WC run on CsScS2 [R-3m], Pb substituting for Sc, 1 in 7 finished: net spin moment of the cell = 0.981 μB, largest spin moment on one atom = 0.132 μB
DFT-r2SCAN run on Ba3Mg2In7 [C2/m], neutral In vacancy (7-fold site), 36-atom cell finished: density of states within about 0.4 eV of the Fermi level = 0.440 states/eV per atom
DFT-r2SCAN run on alpha-vanadium pentoxide [Pmmn, #59], P incorporated on the O sublattice (2-fold site), 1 in every 20 substituted finished: net spin moment of the cell = 3 μB, largest spin moment on one atom = 0.712 μB
DFT-r2SCAN run on Mg2AlTaN4 [Pmn21], C substituting for N (site 3 of 3), 1 in 16 finished: computed widest gap near the Fermi level = 2.473 eV, computed gap between filled and empty levels = 0.871 eV
PET-MAD-S 1.6 (machine-learned potential) run on Sn6Sb2TeSe3 [P-1], S substituting for Se (site 2 of 2), 1 in 9 finished: substitution energy = 0.01 eV
DFT-r2SCAN run on Ge3Sb2Se2Te4 [Cm], neutral Te vacancy (site 2 of 4), 33-atom cell, from the pure elements (remark: doubtful: it includes the strain energy of another functional's geometry) finished: formation energy = 1.30 eV
DFT-HSE06 run on Co2Ta [Fd-3m, #227], As incorporated on the Co sublattice, 1 in every 16 substituted finished: density of states within about 0.4 eV of the Fermi level = 0.487 states/eV per atom, spin polarisation near the Fermi level = 29.47 %, net spin moment of the cell = 31.95 μB, largest spin moment on one atom = 2.190 μB
HISS run on Zn3Pd5Sr4 [P-6m2, #187], Au incorporated on the Pd sublattice (site 2 of 4), 1 in every 15 substituted finished: density of states within about 0.4 eV of the Fermi level = 0.333 states/eV per atom
DFT-HSE06 run on CuPd2Ta [P4/mmm, #123], (110) face, 4.0 Å thick film finished: computed band gap = 0.00 eV
r²SCAN+rVV10 run on NbNa3S2Se2 [Fmm2, #42], neutral Nb-on-Na antisite (14-fold site), 32-site supercell finished: net spin moment of the cell = 2 μB, largest spin moment on one atom = 0.966 μB
PET-OMAD-S (machine-learned potential) run on Ag9Cu3Sn4 [Pm], Ge substituting for Sn (site 4 of 4), 1 in 8 finished: substitution energy = 0.43 eV
r²SCAN+rVV10 run on Mn6CN2 [P-31m, #162], Cl incorporated on the N sublattice, 1 in every 6 substituted finished: density of states within about 0.4 eV of the Fermi level = 0.566 states/eV per atom, spin polarisation near the Fermi level = -14.46 %, net spin moment of the cell = 51.32 μB, largest spin moment on one atom = 2.881 μB
DFT-r2SCAN run on hafnium silicate [I41/amd, #141], Ru incorporated on the Hf sublattice, 1 in every 8 substituted (remark: doubtful) finished: computed widest gap near the Fermi level = 1.926 eV [observed: undoped HfSiO4 (amorphous): band gap = 6.0 eV]
DFT-r2SCAN run on CrWB [Pnma, #62], neutral W monovacancy, 24-atom supercell, referenced to the pure elements finished: formation energy = 3.24 eV
PET-MAD-S 1.6 (machine-learned potential) run on Pd5ZrCa4 [P4/mmm, #123] (remark: without LO-TO splitting) finished: highest zone-center phonon frequency = 229 cm⁻¹
r²SCAN-L run on HfMnF6 [Fm-3m, #225], Ta incorporated on the Hf sublattice, 1 in every 4 substituted (remark: doubtful: the run may have ended in a false, metastable or unconverged electronic or spin state) finished: computed widest gap near the Fermi level = 2.569 eV, computed gap between filled and empty levels = 0.000 eV
DFT-r2SCAN run on D022 Pd3Ta, Sn incorporated on the Pd sublattice (site 2 of 2), 1 in every 27 substituted finished: lattice constant a = 3.892 Å, lattice constant c = 8.118 Å, mean distance from the doped site to its 12 nearest neighbours = 2.834 Å, change in volume per atom = 1.250 %
DFT-r2SCAN run on CuCaAs [I41md, #109], (110) face, 4.3 Å thick film finished: ionization potential = 3.94 eV
DFT-HSE06 run on pyrochlore V2Y2O7, Mo incorporated on the Y sublattice, 1 in every 8 substituted finished: density of states within about 0.4 eV of the Fermi level = 0.028 states/eV per atom, spin polarisation near the Fermi level = 99.95 %, net spin moment of the cell = 11 μB, largest spin moment on one atom = 1.496 μB
DFT-HSE06 run on NiPd2 [Immm, #71], (001) face, 12.2 Å thick film (remark: doubtful: it includes the strain energy of another functional's geometry) finished: surface energy = 1.10 J/m²
DFT-HSE06 run on Cs3TeO4F [P-43m, #215], neutral F self-interstitial, 36-site supercell finished: computed widest gap near the Fermi level = 2.986 eV, computed gap between filled and empty levels = 2.986 eV, net spin moment of the cell = 1 μB, largest spin moment on one atom = 0.621 μB
DFT-r2SCAN run on Cd2MgIr4Si [Amm2, #38] finished: formation energy = -0.15 eV per atom
MS-B86bl run on AlAu2 [Pnma, #62], (001) face, 17.7 Å thick film finished: density of states within about 0.2 eV of the Fermi level = 0.289 states/eV per atom
r²SCAN-L run on Ti2NbSn [Fm-3m], neutral Ti vacancy, 32-atom cell, from the pure elements (remark: doubtful: it includes the strain energy of another functional's geometry) finished: formation energy = 1.83 eV